First-principles data

* Nb$_{2}$Mn$_{3}$Fe (#5): DFT-r2SCAN unscreened plasma frequency 1.75 eV, rms band velocity at the Fermi level 1.36 ×10⁵ m/s, interconnect figure of merit ρλ 24.2 ×10⁻¹⁶ Ω m², ħω_p,min 1.49 eV, highest plasma frequency ω$_{p}$ in any direction 1.92 eV, ρ × λ (best axis) 21.4 ×10⁻¹⁶ Ω m²
* ordered Hf$_{3}$In$_{0.75}$Al$_{0.25}$ (#123): DFT-r2SCAN unscreened plasma frequency 3.12 eV, rms band velocity at the Fermi level 3.30 ×10⁵ m/s, interconnect figure of merit ρλ 17.5 ×10⁻¹⁶ Ω m², ħω_p,min 3.02 eV, highest plasma frequency ω$_{p}$ in any direction 3.17 eV, ρ × λ (best axis) 16.7 ×10⁻¹⁶ Ω m²
* Nd$_{3}$Zn$_{11}$ (#71): DFT-r2SCAN unscreened plasma frequency 3.46 eV, rms band velocity at the Fermi level 4.29 ×10⁵ m/s, interconnect figure of merit ρλ 20.5 ×10⁻¹⁶ Ω m², ħω_p,min 2.77 eV, highest plasma frequency ω$_{p}$ in any direction 4.27 eV, ρ × λ (best axis) 14.1 ×10⁻¹⁶ Ω m²
* MnGeO (P1): DFT-r2SCAN unscreened plasma frequency 3.29 eV, rms band velocity at the Fermi level 5.37 ×10⁵ m/s, interconnect figure of merit ρλ 27.3 ×10⁻¹⁶ Ω m², ħω_p,min 0.84 eV, highest plasma frequency ω$_{p}$ in any direction 4.84 eV, ρ × λ (best axis) 13.1 ×10⁻¹⁶ Ω m²
* Co$_{3}$Ge (#194): DFT-r2SCAN unscreened plasma frequency 4.89 eV, rms band velocity at the Fermi level 3.50 ×10⁵ m/s, interconnect figure of merit ρλ 10.6 ×10⁻¹⁶ Ω m², ħω_p,min 4.42 eV, highest plasma frequency ω$_{p}$ in any direction 5.71 eV, ρ × λ (best axis) 8.29 ×10⁻¹⁶ Ω m²
* Zr$_{3}$Zn$_{11}$ (#71): DFT-r2SCAN unscreened plasma frequency 3.11 eV, rms band velocity at the Fermi level 3.50 ×10⁵ m/s, interconnect figure of merit ρλ 19.7 ×10⁻¹⁶ Ω m², ħω_p,min 2.94 eV, highest plasma frequency ω$_{p}$ in any direction 3.38 eV, ρ × λ (best axis) 17.5 ×10⁻¹⁶ Ω m²
* Ca$_{2}$MgPt$_{3}$Zn$_{4}$ (#115): DFT-r2SCAN unscreened plasma frequency 4.26 eV, rms band velocity at the Fermi level 6.10 ×10⁵ m/s, interconnect figure of merit ρλ 17.3 ×10⁻¹⁶ Ω m², ħω_p,min 3.69 eV, highest plasma frequency ω$_{p}$ in any direction 4.52 eV, ρ × λ (best axis) 15.4 ×10⁻¹⁶ Ω m²
* Sc$_{2}$Zr$_{2}$CBi$_{2}$ (#139): DFT-r2SCAN unscreened plasma frequency 2.98 eV, rms band velocity at the Fermi level 3.10 ×10⁵ m/s, interconnect figure of merit ρλ 19.0 ×10⁻¹⁶ Ω m², ħω_p,min 2.36 eV, highest plasma frequency ω$_{p}$ in any direction 3.25 eV, ρ × λ (best axis) 16.1 ×10⁻¹⁶ Ω m²